DFT results

- TiNb2AlC2 (space group P63/mmc): PET-OMAD-S (machine-learned potential) lowest q = 0 optical phonon frequency ν_opt (minus sign if imaginary) 68.23 1/cm
- LaLuPBi (space group R3m): MACE-MPA-0 (machine-learned potential) lowest q = 0 optical phonon frequency ν_opt (minus sign if imaginary) 88.41 1/cm
- K2SeCl4I2 (space group No. 139): PET-OMat-S (machine-learned potential) lowest q = 0 optical phonon frequency ν_opt (minus sign if imaginary) -45.56 1/cm
- C4H12Br4FeP (space group No. 216), under biaxial strain of +2% in the (001) plane: SevenNet-l3i5+D3(BJ) (machine-learned potential) lowest q = 0 optical phonon frequency ν_opt (minus sign if imaginary) 36.54 1/cm
- Ru2NiAl2 (space group I4mm): PET-OMat-S (machine-learned potential) lowest q = 0 optical phonon frequency ν_opt (minus sign if imaginary) 135.7 1/cm
- Hg2Zn5S7 (space group No. 119): PBEsol lowest q = 0 optical phonon frequency ν_opt (minus sign if imaginary) 16.54 1/cm
- PdSi2 (space group No. 225): PET-MAD-S 1.6 (machine-learned potential) lowest q = 0 optical phonon frequency ν_opt (minus sign if imaginary) 233.8 1/cm
- BaRu2BiP (space group No. 107): PET-OMAD-S (machine-learned potential) lowest q = 0 optical phonon frequency ν_opt (minus sign if imaginary) 91.27 1/cm
- V10Cr (space group No. 12): MACE-MPA-0 (machine-learned potential) lowest q = 0 optical phonon frequency ν_opt (minus sign if imaginary) 160.0 1/cm
- NiRuCu6 (space group No. 123): PET-OMat-S (machine-learned potential) lowest q = 0 optical phonon frequency ν_opt (minus sign if imaginary) 108.0 1/cm
- Ir3Au2 (space group No. 166): PET-OMat-S (machine-learned potential) lowest q = 0 optical phonon frequency ν_opt (minus sign if imaginary) 36.14 1/cm
- GaAl5P5As (space group No. 156): GFN1-xTB (tight binding) lowest q = 0 optical phonon frequency ν_opt (minus sign if imaginary) 48.02 1/cm